Simulation summary

- Mg2Zn4Se5Te (space group #8): PET-OMAD-S (machine-learned potential) shear modulus (Hill average) 20.76 GPa, Young's modulus (Hill average) 55.10 GPa, Poisson's ratio (Hill average) 0.327, longitudinal speed of sound in a polycrystal 4.151 km/s, transverse speed of sound in a polycrystal 2.103 km/s, elastic Debye temperature 241.5 K
- Mn3Au11 (space group C2/m): SevenNet-l3i5 (machine-learned potential) shear modulus (Hill average) 11.33 GPa, Young's modulus (Hill average) 32.50 GPa, Poisson's ratio (Hill average) 0.434, longitudinal speed of sound in a polycrystal 2.465 km/s, transverse speed of sound in a polycrystal 0.839 km/s, elastic Debye temperature 110.1 K
- Ti3Nb2V2N7 (space group #160): PET-MAD-S 1.6 (machine-learned potential) shear modulus (Hill average) 128.2 GPa, Young's modulus (Hill average) 332.1 GPa, elastic constant C11 417.9 GPa, elastic constant C12 161.2 GPa, elastic constant C13 221.6 GPa, elastic constant C33 398.5 GPa
- BaCdBiF (space group #129): SevenNet-l3i5 (machine-learned potential) shear modulus (Hill average) 10.69 GPa, Young's modulus (Hill average) 29.92 GPa, elastic constant C11 80.83 GPa, elastic constant C12 37.67 GPa, elastic constant C13 40.00 GPa, elastic constant C33 57.74 GPa
- SrCaPtCuAl4 (space group #5), C2 ordering: PET-OMAD-S (machine-learned potential) shear modulus (Hill average) 38.23 GPa, Young's modulus (Hill average) 93.25 GPa, highest zone-centre vibration of the computed cell 341.0 cm⁻¹, energy relative to the Amm2 order 2.992 meV/atom, Poisson's ratio (Hill average) 0.220, longitudinal speed of sound in a polycrystal 4.587 km/s
- ScGaMgO4 (space group #160): PBEsol shear modulus (Hill average) 67.72 GPa, Young's modulus (Hill average) 179.0 GPa, elastic constant C11 263.5 GPa, elastic constant C12 137.0 GPa, elastic constant C13 117.0 GPa
- Ba4Sr6PdAu (space group Pmmm): MACE-MPA-0 (machine-learned potential) shear modulus (Hill average) 7.12 GPa, Young's modulus (Hill average) 18.19 GPa, Poisson's ratio (Hill average) 0.277, longitudinal speed of sound in a polycrystal 2.479 km/s, transverse speed of sound in a polycrystal 1.377 km/s, elastic Debye temperature 123.3 K
- Ca2TeF2 (space group #164): SevenNet-l3i5 (machine-learned potential) shear modulus (Hill average) 20.53 GPa, Young's modulus (Hill average) 53.77 GPa, elastic constant C11 63.16 GPa, elastic constant C12 30.72 GPa, elastic constant C13 38.24 GPa, elastic constant C33 94.62 GPa